Calculated properties

We ran rev-vdW-DF2 on ordered W0.5Mo0.5STe (P-6m2) (remark: doubtful) and found that its second-order elastic constant C44 is 20.61 GPa and its Poisson's ratio from the Hill-averaged bulk and shear moduli is 0.302.